ωB97M-V/C-PCM//B3LYP-D4 run on the aqueous cleavage of the Ge-Ge bond of GeH2-Ge on an edge of a ten-atom cage cut from germanium and capped with H, as on a (100) face (a cluster model of germanium) by OH⁻, 3 further explicit waters, etchant at 1 mol/L, direct path with no adduct (remark: this method missed its lab check; ωB97M-V's barriers for Ge and SiGe are far above those from measured etch rates) finished: ΔG‡(25 °C, largest rise from reactants or any earlier minimum) = 105.2 kJ/mol, log10 k (Eyring, per bond, k in s⁻¹, 25 °C, 1 M etchant) = -5.6
r2SCAN+rVV10 on rev-vdW-DF2 geometries run on bare Pd(111) surface, ordered monolayer of the phosphonic acid C8H19O3P (R-PO(OH)2 → RPO3H* + ½ H2, R = octyl) (remark: not checked against measurements; r2SCAN+rVV10's magnetism here may be an artefact; a small difference, which magnifies errors; at one density or more, without spin, though the layer may be magnetic) finished: incremental reaction energy per added molecule (3.81 → 4.36 nm⁻², negative if exothermic) = -1.2 eV
r²SCAN run on V_O near the a-HfO₂/a-In₂O₃ interface, 5.4 Å into the amorphous HfO2 from interface 1, at a site bonded to 2 Hf (remark: one site in one model; a nearby site is lower; a lower state of another sort isn't counted; not converged with the cell's size; a lower structure may be missing; the same calculation in HSE06 missed its lab check) finished: effective correlation energy U (negative for negative-U behavior), charge state +1 = -0.68 eV
r2SCAN+rVV10 run on one H atom on free-standing monolayer h-BN with a six-atom hole (one ring) whose 6 rim atoms each carry one H (remark: barely checked against measurements) finished: E_ads at the preferred site (vs. isolated atom, > 0 if bound) = 0.49 eV, adsorption energy vs ½ H₂ at the lowest-energy site = 1.84 eV, energy relative to an adatom on the pristine sheet, at its deepest site = -0.41 eV
ωB97M-V//r2SCAN+rVV10 run on otherwise clean (101̄0)-oriented GaN surface, reaction NH3(g) + CH3* → NH2* + CH4(g) (exchange with a surface group; the molecule's H atom bonds to the surface group's C atom, and the rest of the molecule stays on the surface) at a surface In atom next to N, a neighbouring N bears H, 1.32 nm² cell (remark: not checked against measurements) finished: energy barrier measured from the adsorbed state = 1.76 eV, ΔETS with reactants at infinite separation as reference = 0.15 eV, Eb,rev referenced to the adsorbed products = 1.04 eV
PBEsol on r2SCAN geometries run on hafnium in place of an nickel atom in amorphous Ni₅₀Ta₅₀, mean over sites (remark: not checked against measurements; a learned potential made the glass; some hops differ from the host atom's; only 2 sites gave a value; sites were chosen for an easy hop of the host's atom) finished: energy gained on bringing a Ni vacancy from far away to a neighbouring site = 0.32 eV
r²SCAN run on a Si dangling bond (backed by three N) with As in place of the Si near the interface of SiO2 on Si3N4, 6.8 Å into the amorphous Si3N4 from interface 1 (remark: one site in one model; the same calculation in HSE06 missed its lab check) finished: ε(0/-2) − E_VBM, a-Si₃N₄ = 2.46 eV
r²SCAN run on Aurivillius-phase SrBi2Ta2O9 (Cmc21), Zn on Bi's site finished: QTAIM charge of the Zn atom with the defect in the +3 charge state = 1.34 e, QTAIM charge of the Zn atom with the defect in the +2 charge state = 1.37 e, QTAIM charge of the Zn atom with the defect in the -1 charge state = 1.35 e
r²SCAN run on amorphous Ga-Zn oxide (Ga:Zn = 5:1), Ga atom (bonded to 4 O; 3.88 Å from the defect) at an O vacancy with one H 4.0 Å away (charge +1; as H on metal; the missing O was bonded to 3 Ga; the metals nearest to the vacant site are Ga at 1.7 Å, Ga at 2.1 Å, Ga at 2.4 Å, Ga at 3.0 Å and Ga at 3.4 Å) (remark: not checked against measurements; a learned potential made the glass; includes a lasting rearrangement of the glass; without the cell's charged background, about 0.2 eV higher per unit of positive charge; with the core hole its sign may differ) finished: Ga 1s binding energy shift without final-state effects, relative to the Ga average in the defect-free film = -0.16 eV, Ga 1s BE shift (initial state only, same atom, defective minus pristine) = -0.14 eV
HSE06 on r2SCAN geometries run on amorphous mixed oxide of indium, gallium and zinc in the atomic proportions 10:1:1, O atom (bonded to 2 In and 1 Zn; 3.56 Å from the defect) at an O vacancy (charge 0; the missing O was bonded to 3 In; nearest metals In at 2.1 Å, In at 2.2 Å, In at 2.8 Å, In at 3.6 Å and In at 3.6 Å) (remark: such values missed their lab check; a learned potential made the glass; it may ionize in a larger cell; includes a lasting rearrangement of the glass) finished: nuclear quadrupole coupling constant C_Q of ¹⁷O = 5.09 MHz
RPBE//rev-vdW-DF2 run on reaction Ir(C2H4)2(Cp)* → Ir(C2H4)2* + (Cp)* on Ir(211) precovered with 7.7 CO per nm², 1.82 nm² cell (remark: the barrier may be too high, as the path starts above the reactants' lowest state; DFT didn't follow the whole path) finished: saddle-point energy with respect to the gaseous reactant = 5.67 eV
r2SCAN+rVV10//rev-vdW-DF2 run on atomic I adsorbed on Si-terminated Mo3Si(110) precovered with 11.8 Si per nm², 1.35 nm² cell (remark: the same calculation in rev-vdW-DF2 missed its lab check on clean surfaces; the surface itself rearranges) finished: energy of adsorption (negative = exothermic) = -2.60 eV, ΔΔE_ads vs. clean surface (positive = weaker binding) = -0.04 eV